First-principles data

Formula, Space group, Case, Method, Remark, Result
WRu2Cu, Pmmm, -, DFT-PBEsol, -, intraband plasma frequency ωp (E ∥ c) 2.892 eV; orientationally averaged ρλ figure of merit 13.99 10⁻¹⁶ Ω m²; product of resistivity and electron mean free path in the ab plane 11.02 10⁻¹⁶ Ω m²; ρλ along the c-axis 30.37 10⁻¹⁶ Ω m²; polycrystalline Poisson's ratio ν (Hill average) 0.333; longitudinal wave velocity of the polycrystalline aggregate 5.617 km/s
Sr-Zn-Pd-Ga compound SrZnPd2Ga, "I-4m2, No. 119", -, DFT (r2SCAN), doubtful, intraband plasma frequency ωp (E ∥ c) 4.173 eV; ρλ along the c-axis 20.49 10⁻¹⁶ Ω m²
Ba-La-Zn-Sn compound BaLaZn2Sn2, "P-3m1, No. 164", in the unit cell of BaSrZn2Sn2, DFT-PBEsol, doubtful, intraband plasma frequency ωp (E ∥ c) 0.806 eV; ρλ along the c-axis 282.4 10⁻¹⁶ Ω m²
Zr-Nb-In compound Zr2NbIn, "P4/mmm, No. 123", -, DFT (r2SCAN), doubtful, intraband plasma frequency ωp (E ∥ c) 2.899 eV; ρλ along the c-axis 24.32 10⁻¹⁶ Ω m²
Ti2GaN (titanium gallium nitride), "R-3m, No. 166", -, DFT-PBEsol, -, intraband plasma frequency ωp (E ∥ c) 3.694 eV; orientationally averaged ρλ figure of merit 15.93 10⁻¹⁶ Ω m²; product of resistivity and electron mean free path in the ab plane 16.44 10⁻¹⁶ Ω m²; ρλ along the c-axis 15.01 10⁻¹⁶ Ω m²; E − E(P63/mmc) 48.65 meV/atom; polycrystalline Poisson's ratio ν (Hill average) 0.243
La-Zn-Ga compound LaZnGa3, "I-4m2, No. 119", -, DFT-PBEsol, doubtful, intraband plasma frequency ωp (E ∥ c) 2.979 eV; ρλ along the c-axis 32.28 10⁻¹⁶ Ω m²
Sr2CuGe (strontium copper germanide), "R3m, No. 160", -, DFT (r2SCAN), doubtful, intraband plasma frequency ωp (E ∥ c) 0.653 eV; ρλ along the c-axis 186.9 10⁻¹⁶ Ω m²
CaIrB (calcium iridium boride), "P-6m2, No. 187", -, N12, doubtful, intraband plasma frequency ωp (E ∥ c) 2.779 eV
Y-Zr compound YZr2, "R-3m, No. 166", -, DFT (r2SCAN), doubtful, intraband plasma frequency ωp (E ∥ c) 3.307 eV
Ta2Ti2GeSi, "P4mm, No. 99", -, DFT (r2SCAN), doubtful, intraband plasma frequency ωp (E ∥ c) 2.781 eV
Ba2NiCuAs2 (barium nickel copper arsenide), "P-6m2, No. 187", -, DFT-PBEsol, doubtful, intraband plasma frequency ωp (E ∥ c) 0.377 eV
Ba-Ca-Cu-Ag compound BaCaCu2Ag2, "P-3m1, No. 164", -, DFT-PBEsol, doubtful, intraband plasma frequency ωp (E ∥ c) 3.094 eV; ρλ along the c-axis 32.63 10⁻¹⁶ Ω m²
Mg-Au-Ag compound Mg2AuAg, "I-4m2, No. 119", -, DFT-PBEsol, -, intraband plasma frequency ωp (E ∥ c) 5.168 eV; orientationally averaged ρλ figure of merit 13.81 10⁻¹⁶ Ω m²; product of resistivity and electron mean free path in the ab plane 12.30 10⁻¹⁶ Ω m²; ρλ along the c-axis 18.34 10⁻¹⁶ Ω m²; E − E(Fm-3m) 42.95 meV/atom; polycrystalline Poisson's ratio ν (Hill average) 0.325
CaYSb (calcium yttrium antimonide), "P4/nmm, No. 129", -, DFT-PBEsol, doubtful, intraband plasma frequency ωp (E ∥ c) 1.772 eV; ρλ along the c-axis 35.20 10⁻¹⁶ Ω m²
Sr-Pt-Zn compound SrPtZn2, "R3m, No. 160", -, vdW-DF, doubtful, intraband plasma frequency ωp (E ∥ c) 3.429 eV; ρλ along the c-axis 22.74 10⁻¹⁶ Ω m²
Ti-Pd-Zn compound Ti3Pd2Zn, "P4mm, No. 99", -, DFT-PBEsol, -, intraband plasma frequency ωp (E ∥ c) 2.520 eV; orientationally averaged ρλ figure of merit 14.86 10⁻¹⁶ Ω m²; product of resistivity and electron mean free path in the ab plane 12.65 10⁻¹⁶ Ω m²; ρλ along the c-axis 22.83 10⁻¹⁶ Ω m²; polycrystalline Poisson's ratio ν (Hill average) 0.358; longitudinal wave velocity of the polycrystalline aggregate 5.244 km/s
Sr-Au-Al compound Sr2AuAl, "R3m, No. 160", -, DFT-PBEsol, doubtful, intraband plasma frequency ωp (E ∥ c) 3.213 eV
PtCoO2 delafossite, -, -, DFT-PBEsol, doubtful: two programs disagree under PBEsol, intraband plasma frequency ωp (E ∥ c) 0.134 eV; ρλ along the c-axis 20720 10⁻¹⁶ Ω m²
SrAu2Ga, R-3m, -, DFT-PBEsol, doubtful: two programs disagree under PBEsol, intraband plasma frequency ωp (E ∥ c) 3.089 eV; ρλ along the c-axis 39.47 10⁻¹⁶ Ω m²
Cu2PtIn, I4/mmm, -, DFT (r2SCAN), doubtful, intraband plasma frequency ωp (E ∥ c) 8.168 eV
Ta-Au-Al compound Ta2AuAl, "I4/mmm, No. 139", -, DFT-PBEsol, doubtful, intraband plasma frequency ωp (E ∥ c) 3.929 eV
BaLuPd2Ga2, P-3m1, -, DFT-PBEsol, doubtful, intraband plasma frequency ωp (E ∥ c) 2.866 eV
W-Nb-Ru-Cu compound W2NbRu2Cu, "P4mm, No. 99", in the unit cell of Ta2NbRu2Cu, DFT (r2SCAN), doubtful, intraband plasma frequency ωp (E ∥ c) 2.345 eV; ρλ along the c-axis 28.18 10⁻¹⁶ Ω m²
Sc2PC, R-3m, -, DFT-PBEsol, doubtful: two programs disagree under PBEsol, intraband plasma frequency ωp (E ∥ c) 1.598 eV; ρλ along the c-axis 92.68 10⁻¹⁶ Ω m²
Zn-Cd-Al compound Zn2CdAl2, "I4/mmm, No. 139", -, DFT-PBEsol, doubtful, intraband plasma frequency ωp (E ∥ c) 6.526 eV
YNb2Ge2, I4/mmm, on the lattice of YV2Ge2, DFT-PBEsol, doubtful, intraband plasma frequency ωp (E ∥ c) 3.763 eV
Pt5Al, P4/mmm, -, DFT-PBEsol, doubtful, intraband plasma frequency ωp (E ∥ c) 4.579 eV
WPtAu, I4mm, -, DFT-PBEsol, doubtful, intraband plasma frequency ωp (E ∥ c) 5.160 eV
Sr2IrGe (strontium iridium germanide), "R3m, No. 160", -, DFT (r2SCAN), doubtful, intraband plasma frequency ωp (E ∥ c) 2.172 eV; ρλ along the c-axis 48.81 10⁻¹⁶ Ω m²
SrZrCu2Zn2, P-3m1, -, DFT (r2SCAN), doubtful, intraband plasma frequency ωp (E ∥ c) 1.936 eV; ρλ along the c-axis 50.64 10⁻¹⁶ Ω m²
Sr2ZnAl, R3m, -, DFT (r2SCAN), doubtful, intraband plasma frequency ωp (E ∥ c) 2.815 eV
hafnium diantimonide, "I4/mcm, No. 140", -, DFT (r2SCAN), doubtful, intraband plasma frequency ωp (E ∥ c) 1.520 eV; ρλ along the c-axis 88.60 10⁻¹⁶ Ω m²